DFT results

Task: estimate the HSE06 result for an O vacancy (charge +1; the missing O was bonded to 2 In and 1 Ga; nearest metals Ga at 1.8 Å, In at 2.3 Å, In at 2.4 Å, Ga at 3.2 Å and In at 3.4 Å) in low-density amorphous InGaZnO₄ (5.24 g/cm³) (remark: not checked against measurements; a learned potential made the glass).
Answer: energy relative to the average of the states with one more and one fewer electron (positive means this form is never stable) 0.11 eV